Simulation summary

DD-PBE0 on HSE06 geometries predicts that a Ga vacancy in zinc-blende GaP (charge -1, spin 1, about C3v symmetry, nucleus: Ga with 4 P at 2.36 to 2.37 Å, 4.61 Å from the atom with the most spin, mean of 3 alike) has an atomic spin population (Voronoi partitioning) of -0.001 electrons.

r²SCAN predicts that a H–C defect pair (Hᵢ–C_O) in α-Al₂O₃ (defect charge of +3) has a Bader charge of one O atom 2.7 Å from the defect center of -1.67 e, a Bader charge of one Al atom 2.8 Å from the defect center of 2.51 e, a Bader charge of one O atom 2.8 Å from the defect center of -1.67 e, a Bader charge of one O atom 2.9 Å from the defect center of -1.66 e, a Bader charge of one Al atom 3.0 Å from the defect center of 2.49 e and a Bader charge of one O atom 3.0 Å from the defect center of -1.67 e.

LDA predicts that the PtS₂/PtS₂ bilayer in AbC CbA registry with the top layer rotated in plane by 180° (under -2% biaxial strain, stacking listed bottom to top, anions in uppercase) (remark: not checked against measurements) has an E_tot − E_tot(AbC AcB stacking) of 97.27 meV per unit cell and an interlayer spacing d (between the facing atomic planes) of 3.660 Å.

r2SCAN+rVV10 gives the reaction RuCp2 → C10H9Ru* + H* (by C-H scission; RuCp2 = bis(cyclopentadienyl)ruthenium) at a full inhibitor layer of acetylacetone (enol) (bound by Hacac → C5H7O2* + ½ H2; 2.7 per nm²) on bare Cu(111) (1.48 nm² cell) (remark: the inhibitors move aside, over an unknown barrier) a Bader charge of the reacting C atom at the transition state of -0.27 e and a Bader charge of the reacting H atom at the transition state of -0.06 e.

PBE0-D3(BJ)//ωB97X-D3(BJ) gives the fragmentation of an isolated S₂F₂ molecule into SF⁻ and SF upon electron attachment (parent molecule: disulfur difluoride) (remark: not checked against measurements) a thermochemical threshold Eth(0 K) of 1.27 eV.

r2SCAN-D4//ωB97X-D3(BJ) predicts that the gas-phase dissociation AlH(iPr) → Al(iPr) + H (remark: not checked against measurements) has a bond dissociation energy (BDE) at 0 K of 2.25 eV.

r2SCAN+rVV10 gives ZrO₂:Lu,Nb (3.12 and 3.12 cat%, respectively) in the monoclinic P21/c phase (stress-free, Zr₃₀LuNbO₆₄ SQS supercell, one configuration) a one third of the trace of the static dielectric tensor at fixed strain of 20.1, a smallest principal component of the clamped static dielectric tensor of 16.2, an intermediate principal static dielectric constant (strain-clamped) of 21.2 and a largest principal static dielectric constant at fixed strain of 22.9.

transition-state theory on optB88-vdW//r2SCAN+rVV10 predicts that the reaction N-H* + Hf(MeCp)2Me2 → N-Hf(MeCp)2Me* + CH4 (with that N pulled off the surface in the product's settled form, so that the unit has no bond to the surface; Hf(MeCp)2Me2 = dimethylbis(methylcyclopentadienyl)hafnium) on AlN(0001) with a mixed 3:1 NH₂:NH₃ termination, one group on every top Al atom (lateral cell area 1.00 nm², under 10 Pa of gas) (remark: r2SCAN+rVV10 missed its lab check on sticking probabilities; a product has no bond to the surface, and might desorb; the polar slab has an unscreened field; the saddle covers only part of the step) has a log₁₀ of the net reaction rate per surface site (s⁻¹) at 150 °C, side reactions ignored of -16.4, a log₁₀ of the net reaction rate per surface site (s⁻¹) at 250 °C, side reactions ignored of -13.7, a log₁₀ of the net reaction rate per surface site (s⁻¹) at 350 °C, side reactions ignored of -11.8 and a log₁₀ of the net reaction rate per surface site (s⁻¹) at 450 °C, side reactions ignored of -10.5.

r2SCAN + transition-state theory predicts that H interstitial defect in amorphous Ga₂O₃ (180-atom supercell, sample 1) (remark: a learned potential made the glass; the activation energy is too high, to judge by measurements) has a base-10 logarithm of the defect diffusivity in cm²/s at 100 °C, Fermi energy at the conduction band edge, with trapping at charge -1 of -18.4, a base-10 logarithm of the defect diffusivity in cm²/s at 200 °C, Fermi energy at the conduction band edge, with trapping at charge -1 of -14.6, a base-10 logarithm of the defect diffusivity in cm²/s at 300 °C, Fermi energy at the conduction band edge, with trapping at charge -1 of -12.2 and a base-10 logarithm of the defect diffusivity in cm²/s at 400 °C, Fermi energy at the conduction band edge, with trapping at charge -1 of -10.5.

LAK gives LaPd2Ga (space group Pnma) (r2SCAN structure, axes c < b < a) a (ρ₀λ)_a, constant mean free path of 27.1 ×10⁻¹⁶ Ω m², a ρ₀λ product along b (constant mean free path approximation) of 18.7 ×10⁻¹⁶ Ω m², a (ρ₀λ)_c, constant mean free path of 27.1 ×10⁻¹⁶ Ω m² and a resistivity-mean free path product ρλ in the constant-λ approximation (from the orientationally averaged conductivity) of 23.6 ×10⁻¹⁶ Ω m².

harmonic transition-state theory on r2SCAN+rVV10//rev-vdW-DF2 predicts that cyclo[C(C)CCHCHCHCH]_ad → CCHCHCHCHCC_ad on the (110) surface of Mo (remark: the same calculation in rev-vdW-DF2 missed its lab check on barriers) has a log10 of the rate constant of the forward reaction in s⁻¹ at 200 °C of 4.2, a log10 of the rate constant of the forward reaction in s⁻¹ at 300 °C of 5.8, a log10 of the rate constant of the forward reaction in s⁻¹ at 400 °C of 6.9 and a 300 °C reverse rate constant, log10(k/s⁻¹) of -2.4.

ωB97M-V/C-PCM//B3LYP-D4 gives the splitting of the silicon model compound Si(SiH₃)F₂-SiH₃ at the Si-Si bond by H₃PO₄ in water (3 additional explicit water molecules, 1 M etchant, associative mechanism) (remark: this method missed its lab check) a complexation free energy at 25 °C (reactant complex minus separated reactants) of 20.1 kJ mol⁻¹, a Gibbs free energy of the intermediate (adduct) relative to the separated reactants at 25 °C of 39.6 kJ mol⁻¹, a Gibbs energy at 25 °C of the second activated complex (Si–Si bond scission and 2 hydrogen transfers) taking the separated reactants as zero of 103.1 kJ mol⁻¹ and a Gibbs free energy of the product complex relative to the separated reactants at 25 °C of -90.8 kJ mol⁻¹.

TASK on r2SCAN geometries gives GaN (P63mc) with Ge on 2.78% of the Ga sites (1.2×10²¹ cm⁻³) (periodic array of neutral dopants, at the undoped r2SCAN lattice, no spin-orbit coupling) (remark: not checked against measurements) a number of free electrons per dopant atom of 1.

CCSD(T)//ωB97X-D3(BJ) predicts that the gas-phase ligand exchange MoO2Cl2 + SiH2Cl2 → MoH(O)2Cl + SiHCl3 (remark: not checked against measurements) has an enthalpy change of the reaction at 298 K of 36.4 kJ mol⁻¹.

r²SCAN predicts that diffusion of the Ir vacancy in bulk CsCl-type IrAl (remark: not checked against measurements) has an activation energy for migration of 4.77 eV.

ωB97M-V//ωB97X-D3(BJ) predicts that the gas-phase dissociative electron attachment e⁻ + TiCl(OMe)3 → TiCl(OMe)2 + OCH3⁻ (remark: not checked against measurements) has a thermochemical threshold Eth(0 K) of 2.34 eV.